DFT results

MoSiGe [P3212], +1.5% biaxial strain in the (11-20) plane, other dimensions held / HSE06 / calculated direct gap E_g,dir: 0.940 eV
CaSnS3 [Pm-3m], at a pressure of 12 GPa / vdW-DF-cx / density of states within about 0.2 eV of the Fermi energy: 0.362 states/eV per atom / G_VRH: 38.10 GPa / polycrystalline Young's modulus (Hill): 102.4 GPa / C11: 223.4 GPa / C12: 51.76 GPa / C44: 20.56 GPa
pyrochlore bismuth pyrostannate [Fd-3m], biaxially strained by -2% in the (110) plane / r2SCAN / average volume per atom: 13.4 Å^3/atom
BaHgGe [P63/mmc], on the lattice of BaHgSn / PBEsol (remark: doubtful) / density of states within about 0.2 eV of the Fermi energy: 0.139 states/eV per atom
AuBiTe [C2/c], biaxially strained by +2.4% in the (001) plane / PBEsol (remark: doubtful: it relaxed to a cell whose proportions differ from the given one's by over 8%) / energy relative to the unstrained structure: 7.848 meV/atom / average in-plane stress (tensile positive): 2.034 GPa
WHf3O8 [Immm] / r2SCAN / ρ: 9.635 g/cm^3 / mean NN distance: 2.041 Å / lattice parameter along the a axis: 6.334 Å / lattice parameter b: 6.751 Å / lattice parameter c: 6.830 Å / ⟨d⟩ from the Hf site to its 6 NNs: 2.078 Å
P4Te3 [R-3m] / TM (remark: doubtful: it includes the strain energy of another functional's geometry) / formation energy: 0.21 eV/atom
In4PAsSb2 [Aem2], at 1 GPa / GAM / average volume per atom: 32.4 Å^3/atom
CdSc2O4 [Fd-3m], at a pressure of 4 GPa / evGW@r2SCAN / calculated VBM–CBM gap: 5.18 eV
Pb4MgS5 [I4] / PBEsol / calculated direct gap E_g,dir: 1.029 eV
Ca2HfTiO6 [P4/mbm] / AK13 (remark: doubtful) / hole effective mass (harmonic mean over directions): 0.890 m₀
Na2CdSnSSe3 [Cm] / SCAN0 / average volume per atom: 29.0 Å^3/atom